{"formula": "NaNbSeS", "sg": "P3m1", "xc": "r²SCAN", "net magnetic moment [μB per atom]": 0.00}
{"formula": "lithium barium silver telluride LiBa2AgTe4", "sg": "P-4m2", "xc": "r2SCAN+rVV10", "net magnetic moment [μB per atom]": 0.00}
{"formula": "Hg2As3I", "sg": "C2/c", "xc": "r2SCAN+rVV10", "net magnetic moment [μB per atom]": 0.00}
{"formula": "spinel dilithium tetrachlorozincate", "xc": "r2SCAN+rVV10", "net magnetic moment [μB per atom]": 0.00}
{"formula": "MgPtGe", "sg": "F-43m", "xc": "GGA-PBE", "net magnetic moment [μB per atom]": 0.00}
{"formula": "NaPd3O4", "sg": "Pm-3n", "xc": "r²SCAN", "net magnetic moment [μB per atom]": 0.00}
{"formula": "tantalum(IV) sulfide", "sg": "C2/m", "xc": "r2SCAN+rVV10", "net magnetic moment [μB per atom]": 0.00}
{"formula": "potassium sodium gold hydride K2Na3Au5H15", "sg": "I4/mmm", "xc": "r²SCAN", "net magnetic moment [μB per atom]": 0.00}